Simulation summary

[r²SCAN] IrNiScZn in Pmmm: unscreened plasma energy of free electrons = 3.47 eV, least unscreened plasma energy over polarisations = 3.14 eV, lowest plasmon = 14.62 eV, plasmonic quality −ε1/ε2 at 633 nm = 0.28, sunlight absorbed by an opaque piece = 38 %, daylight through a 10 nm film = 18 %
[r²SCAN] Si3Zr5 in I4/mcm: unscreened plasma energy of free electrons = 2.36 eV, least unscreened plasma energy over polarisations = 2.08 eV, lowest plasmon = 17.47 eV, sunlight absorbed by an opaque piece = 46 %, daylight through a 10 nm film = 26 %, width of hyperbolic range = 0.00 eV
[r²SCAN] Ag4Ca5Ge in P4/mmm: unscreened plasma energy of free electrons = 5.26 eV, least unscreened plasma energy over polarisations = 3.59 eV, lowest plasmon = 7.31 eV, plasmonic quality −ε1/ε2 at 633 nm = 1.1, sunlight absorbed by an opaque piece = 29 %, daylight through a 10 nm film = 50 %
[r²SCAN] AlB2Ni5Sc2 in P4/mbm: unscreened plasma energy of free electrons = 3.94 eV, least unscreened plasma energy over polarisations = 3.25 eV, lowest plasmon = 14.27 eV, sunlight absorbed by an opaque piece = 45 %, daylight through a 10 nm film = 38 %, width of hyperbolic range = 0.00 eV
[r²SCAN] Co4TiZn in F-43m: unscreened plasma energy of free electrons = 3.98 eV, lowest plasmon = 13.64 eV, plasmonic quality −ε1/ε2 at 633 nm = 0.20, sunlight absorbed by an opaque piece = 36 %, daylight through a 10 nm film = 20 %, mean interband ε2 from 800 to 2500 nm = 56
[r²SCAN] CaLa2Ni2 in P4/mbm: unscreened plasma energy of free electrons = 3.07 eV, least unscreened plasma energy over polarisations = 3.01 eV, lowest plasmon = 10.37 eV, plasmonic quality −ε1/ε2 at 633 nm = 0.19, sunlight absorbed by an opaque piece = 39 %, daylight through a 10 nm film = 24 %
[r²SCAN] Pd7Pt2Sr3 in R-3m: unscreened plasma energy of free electrons = 2.57 eV, least unscreened plasma energy over polarisations = 2.50 eV, lowest plasmon = 8.50 eV, plasmonic quality −ε1/ε2 at 633 nm = 0.15, sunlight absorbed by an opaque piece = 41 %, daylight through a 10 nm film = 25 %
[r²SCAN] Hf5CuSn3 in P63/mcm: unscreened plasma energy of free electrons = 2.88 eV, least unscreened plasma energy over polarisations = 2.14 eV, lowest plasmon = 16.20 eV, sunlight absorbed by an opaque piece = 48 %, daylight through a 10 nm film = 27 %, width of hyperbolic range = 0.00 eV